First-principles data

Q: What does PBEsol ΔSCF on r2SCAN+rVV10 geometries give for a surface Ti atom (bonded to 8 Si, and to Cl and Mo of the adsorbate; level with the adsorbate-free surface's top heavy atom) beside intact adsorbed MoO2Cl2 on bare C54-TiSi2(001) (coverage 0.64 per nm²) (remark: its lab check passed, but had no case like this; the thin slab distorts; the surface is metastable, as it has a lower form; partly dissociated, with a bond stretched by over 18%; its calibration, in a metal, may not carry over; at best metastable, as a reacted form is lower)?
A: The Ti 2p3/2 binding energy (referenced to the Fermi level, calibrated to one measured line) is 453.94 eV.

Task: estimate the PBEsol ΔSCF on r2SCAN+rVV10 geometries result for a surface Ti atom (bonded to 5 N, and to F of the adsorbate; 0.1 Å above the adsorbate-free surface's top heavy atom) beside reacted hexafluoroacetylacetone (enol) (split into C5H2F5O2 (on Ti) and F (on Ti)) on bare TiN(100) (coverage 0.86 per nm²) (remark: its lab check passed, but had no case like this; its calibration, in a metal, may not carry over; other products may be lower).
Answer: Ti 2p3/2 binding energy (referenced to the Fermi level, calibrated to one measured line) 455.53 eV

Q: What does PBEsol ΔSCF on r2SCAN+rVV10 geometries give for a Ti atom (in C12H33N4Ti; bonded to 4 N, and to O of the surface) of reacted Ti(NEtMe)4 (turned into C12H33N4Ti (with H from the slab, on O)) on α-cristobalite SiO<sub>2</sub> (101) with silanol number α<sub>OH</sub> = 4.9 nm⁻² (single silanols) (at a coverage of 0.61/nm²) (remark: its lab check passed, but had no case like this; its calibration, in a metal, may not carry over; other products may be lower; less sure for a transition metal in a compound)?
A: The Ti 2p3/2 BE (vs. E<sub>vac</sub> of the adsorbate-free surface, one-point calibration to experiment) is 461.09 eV.

Q: What does RPBE ΔSCF on r2SCAN+rVV10 geometries give for a Ti atom (bonded to 4 N, and to O of the surface) of intact adsorbed Ti(NMe2)4 on Ir(111) with one fcc-bound O atom per four top-layer Ir atoms (2×2 periodicity) (at a coverage of 0.98/nm²) (remark: its lab check passed, but had no case like this; partly dissociated, with a bond stretched by over 18%; its calibration, in a metal, may not carry over; less sure for a transition metal in a compound)?
A: The Ti 2p3/2 binding energy (referenced to the Fermi level, calibrated to one measured line) is 455.18 eV.

Q: What does HSE06 ΔSCF on r2SCAN+rVV10 geometries give for a Ti atom (in C9H21O3Ti; bonded to 3 O, and to N of the surface) of the adsorbed product of the step N-H* + Ti(OiPr)4 → N-Ti(OiPr)3* + iPrOH on β-Si<sub>3</sub>N<sub>4</sub>(0001) (6.0 NH<sub>2</sub>/nm², 6.0 NH/nm²) (at a coverage of 0.67/nm²) (remark: its lab check passed, but had no case like this; its calibration, in a metal, may not carry over; the product may have lower forms; less sure, as electrons probably drifted into a level that the hole pulls down; less sure for a transition metal in a compound)?
A: The Ti 2p3/2 BE (vs. E<sub>vac</sub> of the adsorbate-free surface, one-point calibration to experiment) is 461.06 eV.

Task: estimate the PBEsol ΔSCF on r2SCAN+rVV10 geometries result for a Ti atom (in C6H18N3Ti; bonded to 3 N, and to 2 O of the surface) of the adsorbed product of the step Ti(NMe2)4 → Ti(NMe2)3* + NMe2* on Mo(110), with half a layer of O in threefold hollows (2×1) (coverage 0.89 per nm²) (remark: its lab check passed, but had no case like this; its calibration, in a metal, may not carry over; the product may have lower forms; less sure for a transition metal in a compound).
Answer: Ti 2p3/2 binding energy (referenced to the Fermi level, calibrated to one measured line) 455.18 eV

Task: estimate the LAK ΔSCF on r2SCAN geometries result for a Ti atom (bonded to 3 N at 2.10 to 2.11 Å and 2 O at 2.25 to 2.26 Å; in the electrode's outer plane) in a stack of monoclinic HfO2(001) between TiN(111) electrodes (remark: atoms' shifts narrowly missed their lab check; one small model of the interface).
Answer: Ti 2p3/2 binding energy relative to the Fermi level, calibrated to one measured line 454.64 eV and Ti 2p core-level shift relative to the mean binding energy inside the electrode -0.45 eV

Task: estimate the RPBE ΔSCF on r2SCAN+rVV10 geometries result for a Ti atom (bonded to 4 N, and to 2 Ni of the surface) of intact adsorbed Ti(NMe2)4 on bare NiAl(110) (coverage 1.08 per nm²) (remark: its lab check passed, but had no case like this; its calibration, in a metal, may not carry over; less sure for a transition metal in a compound).
Answer: Ti 2p3/2 binding energy (referenced to the Fermi level, calibrated to one measured line) 455.25 eV